r²SCAN predicts that an O atom (bonded to 1 Ga and 3 Zn; 2.77 Å from the defect) at an O vacancy holding one H (charge +1; as H on metal; the missing O was bonded to 3 In and 1 Zn; nearest metals Zn at 1.9 Å, In at 2.0 Å, In at 2.4 Å, In at 2.4 Å and Ga at 3.5 Å) in InGaZnO4 with an amorphous structure (remark: not checked against measurements; a learned potential made the glass; without the cell's charged background, about 0.2 eV higher per unit of positive charge; with the core hole its sign may differ) has an initial-state O 1s binding-energy shift (relative to its element's mean in the defect-free film) of 1.10 eV and an initial-state O 1s binding-energy shift (relative to the same atom without the defect) of 0.10 eV.